DFT results

Fe2CuAuP2 [P4mm] | r²SCAN+rVV10 | ρ_calc: 9.43 g/cm3 | ΔE vs. competing phases: 239 meV/atom | atomization energy per atom: 4.25 eV per atom | density of states at the Fermi level: 0.24 per eV per atom
HfTiO4 [P21/c], no spin | DFT-r2SCAN | ρ_calc: 7.01 g/cm3 | atomization energy per atom: 7.27 eV per atom; vs measured: HfTiO4 (Pbcn): density 7.21 g/cm³
Li1 O2 Ti1 [#26] | DFT-r2SCAN | ρ_calc: 3.97 g/cm3 | ΔE vs. competing phases: 32 meV/atom | atomization energy per atom: 5.83 eV per atom | density of states at the Fermi level: 0.09 per eV per atom; vs measured: Li1 O2 Ti1 (Fm-3m): density 3.8 g/cm³ (powder, cubic, disordered Li and Ti)
Rh3 Sb1 Te5 [#31] | r²SCAN+rVV10 | ρ_calc: 8.40 g/cm3 | ΔE vs. competing phases: 7 meV/atom | atomization energy per atom: 4.14 eV per atom | density of states at the Fermi level: 0.17 per eV per atom